Simulation summary

DFT (r2SCAN) predicts that BaSnO2 [P2_1/c, No. 14] has an electric field gradient V_zz at Ba of 5.09 ×10²¹ V/m², a quadrupole asymmetry parameter for barium of 0.42, a size of the Ba NMR quadrupolar coupling C_Q of 29.0 MHz, a maximum barium nuclear quadrupole resonance (NQR) frequency of 14.9 MHz, an electric field gradient V_zz at Sn of -25.6 ×10²¹ V/m² and a quadrupole asymmetry parameter for tin of 0.33.